First-principles data

When K4NiPdSe4 (#12) is calculated with MACE-MPA-0 (machine-learned potential), the mean atomic volume is 27.5 Å³/atom. When Y3Sc2SiTe5 (#12) (biaxially strained by -1.6% in the (010) plane) is calculated with PET-OMat-S (machine-learned potential), the mean atomic volume is 28.8 Å³/atom. We ran PBEsol on PbZnTe2 (#122) and found that its mean atomic volume is 35.7 Å³/atom. We ran PBEsol on Ga4AsBi3 (#160) and found that its mean atomic volume is 29.4 Å³/atom. We ran HSE06 on Ag5Al3 (#12) and found that its mean atomic volume is 16.8 Å³/atom. We ran LDA on Cd4Sn2STe5 (P3m1) and found that its mean atomic volume is 26.5 Å³/atom. We ran r2SCAN on ScTiNi2 (#123) and found that its mean atomic volume is 14.6 Å³/atom. We ran PBEsol on Sn2CdBi2 (I4/mmm) and found that its mean atomic volume is 29.3 Å³/atom. When Zn5Ir6Al (#71) (uniaxial [100] strain of +1%) is calculated with r2SCAN+D3(BJ)-ATM, the mean atomic volume is 13.5 Å³/atom. When Zr6OsNi (#139) is calculated with r2SCAN, the mean atomic volume is 20.0 Å³/atom. When Ti3VC2P2 (#164) (uniaxial [0001] strain of +1.2%) is calculated with HSE06, the mean atomic volume is 12.0 Å³/atom. When V2In (#63) is calculated with TM (remark: doubtful: the cell isn't fully relaxed), the mean atomic volume is 15.6 Å³/atom.